Simulation summary

amorphous gallium zinc oxide with an atomic Ga:Zn ratio of 5:1, O atom (bonded to 2 Ga and 1 Zn; 2.93 Å from the defect) at an O vacancy (charge 0; the missing O was bonded to 3 Ga; nearest metals Ga at 1.5 Å, Ga at 1.5 Å, Ga at 2.4 Å, Ga at 2.9 Å and Ga at 3.3 Å)
functional: LAK on r²SCAN geometries
remark: such values missed their lab check; a learned potential made the glass
quadrupole coupling C_Q of ¹⁷O: 4.20 MHz

amorphous indium gallium zinc oxide with an atomic ratio of In:Ga:Zn = 1:4:1, O atom (bonded to 1 In and 2 Ga; 3.98 Å from the defect) at an O vacancy holding one H (charge +1; as H on metal; the missing O was bonded to 1 In, 1 Ga and 1 Zn; nearest metals Ga at 1.9 Å, In at 2.1 Å, Zn at 2.2 Å, Ga at 3.5 Å and Zn at 3.6 Å)
functional: r2SCAN meta-GGA
remark: such values missed their lab check; a learned potential made the glass
quadrupole coupling C_Q of ¹⁷O: 4.50 MHz
field-gradient asymmetry η: 0.51

amorphous indium gallium oxide with an atomic In:Ga ratio of 1:2, O atom (bonded to 1 In and 2 Ga; 2.32 Å from the defect) at an O vacancy with one H 3.6 Å away (charge -1; as H on metal; the missing O was bonded to 1 In and 2 Ga; the metals nearest to the vacant site are In at 1.5 Å, Ga at 1.7 Å, In at 2.5 Å, Ga at 3.0 Å and Ga at 3.3 Å)
functional: HSE06 on r²SCAN geometries
remark: such values missed their lab check; a learned potential made the glass; metals trap two of the electrons, and in HSE06 such forms are almost never as stable as charge +1
quadrupole coupling C_Q of ¹⁷O: 3.99 MHz

amorphous In-Zn oxide (In:Zn = 1:5), O atom (neighbours Zn at 1.94 Å (which has 4 O), Zn at 2.02 Å (4 O), In at 2.11 Å (5 O), In at 2.31 Å (5 O); 2.4 Å from the defect) at an O vacancy (charge +2; the missing O was bonded to 2 In and 2 Zn; nearest metals Zn at 2.3 Å, Zn at 2.4 Å, In at 2.4 Å, In at 2.7 Å and Zn at 2.9 Å)
functional: HSE06 on r²SCAN geometries
remark: such values missed their lab check; a learned potential made the glass
quadrupole coupling C_Q of ¹⁷O: -1.68 MHz
field-gradient asymmetry η: 0.31

amorphous indium zinc oxide with an atomic In:Zn ratio of 1:1, O atom (bonded to 4 In; 3.13 Å from the defect) at an O vacancy with one H 2.2 Å away (charge -1; as H on metal; the missing O was bonded to 2 In and 1 Zn; the metals nearest to the vacant site are Zn at 1.7 Å, In at 1.7 Å, In at 1.9 Å, Zn at 3.1 Å and Zn at 3.5 Å)
functional: HSE06 on r²SCAN geometries
remark: such values missed their lab check; a learned potential made the glass; it may ionize in a larger cell; metals trap two of the electrons, and in HSE06 such forms are almost never as stable as charge +1
quadrupole coupling C_Q of ¹⁷O: -0.68 MHz

amorphous indium gallium zinc oxide with an atomic ratio of In:Ga:Zn = 3:2:1, O atom (bonded to 3 In and 1 Zn; 3.10 Å from the defect) at interstitial H (charge -1; as H on metal; nearest metals In at 1.8 Å, Zn at 2.1 Å, Ga at 2.7 Å, Zn at 3.1 Å and Ga at 3.5 Å)
functional: HSE06 on r²SCAN geometries
remark: such values missed their lab check; a learned potential made the glass; usually not the lowest form at this charge
quadrupole coupling C_Q of ¹⁷O: 2.62 MHz

amorphous indium zinc oxide with an atomic In:Zn ratio of 1:2, O atom (bonded to 2 In and 2 Zn; 3.95 Å from the defect) at an O vacancy (charge +2; the missing O was bonded to 1 In and 3 Zn; nearest metals Zn at 1.6 Å, Zn at 2.2 Å, Zn at 2.2 Å, In at 3.2 Å and In at 3.3 Å)
functional: r2SCAN meta-GGA
remark: such values missed their lab check; a learned potential made the glass; includes a lasting rearrangement of the glass
quadrupole coupling C_Q of ¹⁷O: -1.71 MHz
field-gradient asymmetry η: 0.12

amorphous indium gallium oxide with an atomic In:Ga ratio of 2:1, O atom (bonded to 2 In and 1 Ga; 3.47 Å from the defect) at interstitial H (charge -1; as a hydroxyl; nearest metals In at 2.1 Å, In at 2.4 Å, In at 2.4 Å, In at 2.7 Å and In at 2.8 Å)
functional: LAK on r²SCAN geometries
remark: such values missed their lab check; a learned potential made the glass; the structure isn't a minimum in HSE06; it may ionize in a larger cell; metals trap two of the electrons, and in HSE06 such forms are almost never as stable as charge +1
quadrupole coupling C_Q of ¹⁷O: 4.49 MHz

amorphous indium gallium oxide with an atomic In:Ga ratio of 1:5, O atom (bonded to 3 Ga; to 1 In and 2 Ga without the defect; 2.46 Å from the defect) at an O vacancy with two H 4.0 and 5.8 Å away (charge +2; as one H on metal and a hydroxyl; the missing O was bonded to 3 Ga; the metals nearest to the vacant site are Ga at 2.1 Å, Ga at 2.2 Å, Ga at 2.6 Å, Ga at 2.8 Å and Ga at 3.0 Å)
functional: LAK on r²SCAN geometries
remark: such values missed their lab check; a learned potential made the glass; includes a lasting rearrangement of the glass
quadrupole coupling C_Q of ¹⁷O: 4.93 MHz

amorphous In-Ga-Zn oxide (In:Ga:Zn = 2:3:1), O atom (bonded to 2 Ga and 1 Zn at 1.84 to 1.95 Å), defect-free, quenched sample 3
functional: r²SCAN with semicore states
remark: such values missed their lab check; a learned potential made the glass
quadrupole coupling C_Q of ¹⁷O: 4.89 MHz

amorphous In-Ga-Zn oxide (In:Ga:Zn = 1:3:6), O atom (bonded to 2 In and 2 Zn; 2.80 Å from the defect) at an O vacancy holding one H (charge +1; as H on metal; the missing O was bonded to 3 In and 1 Zn; nearest metals In at 2.2 Å, In at 2.5 Å, Zn at 2.5 Å, In at 2.5 Å and In at 3.0 Å)
functional: HSE06 on r²SCAN geometries
remark: such values missed their lab check; a learned potential made the glass
quadrupole coupling C_Q of ¹⁷O: 2.96 MHz

InGaZnO₄ (amorphous, quench rate = 3 K/ps), O atom (bonded to 2 In, 1 Ga and 1 Zn at 1.88 to 2.25 Å), defect-free, melt-quenched sample 6
functional: r²SCAN with semicore states
remark: such values missed their lab check; a learned potential made the glass
quadrupole coupling C_Q of ¹⁷O: -2.46 MHz

amorphous gallium zinc oxide with an atomic Ga:Zn ratio of 1:5, O atom (bonded to 4 Zn; 3.11 Å from the defect) at an O vacancy holding one H (charge +1; as H on metal; the missing O was bonded to 1 Ga and 2 Zn; nearest metals Zn at 1.7 Å, Zn at 1.9 Å, Ga at 2.4 Å, Zn at 2.8 Å and Zn at 2.8 Å)
functional: r2SCAN meta-GGA
remark: such values missed their lab check; a learned potential made the glass; the sign means little, as η is near 1
quadrupole coupling C_Q of ¹⁷O: 2.21 MHz
field-gradient asymmetry η: 0.98

amorphous indium gallium zinc oxide with an atomic ratio of In:Ga:Zn = 2:1:1, O atom (bonded to 2 In and 1 Ga; to 3 In and 1 Ga without the defect; 2.50 Å from the defect) at an O vacancy holding one H (charge -1; as H on metal; the missing O was bonded to 3 In and 1 Zn; nearest metals Zn at 1.7 Å, In at 1.9 Å, In at 2.0 Å, In at 2.4 Å and Ga at 3.7 Å)
functional: LAK on r²SCAN geometries
remark: such values missed their lab check; a learned potential made the glass; it may ionize in a larger cell; metals trap two of the electrons, and in HSE06 such forms are almost never as stable as charge +1
quadrupole coupling C_Q of ¹⁷O: 4.57 MHz

amorphous indium zinc oxide with an atomic In:Zn ratio of 2:1, O atom (bonded to 3 In and 1 Zn; 3.78 Å from the defect) at interstitial H (charge +1; as a hydroxyl; nearest metals In at 2.6 Å, In at 2.7 Å, In at 2.7 Å, Zn at 2.8 Å and In at 2.9 Å)
functional: HSE06 on r²SCAN geometries
remark: such values missed their lab check; a learned potential made the glass; includes a lasting rearrangement of the glass
quadrupole coupling C_Q of ¹⁷O: 3.97 MHz

amorphous gallium zinc oxide with an atomic Ga:Zn ratio of 1:1, O atom (bonded to 3 Ga; 3.64 Å from the defect) at interstitial H (charge -1; as H on metal; nearest metals Zn at 1.6 Å, Zn at 2.0 Å, Zn at 3.2 Å, Ga at 3.2 Å and Zn at 3.5 Å)
functional: HSE06 on r²SCAN geometries
remark: such values missed their lab check; a learned potential made the glass; usually not the lowest form at this charge
quadrupole coupling C_Q of ¹⁷O: 5.83 MHz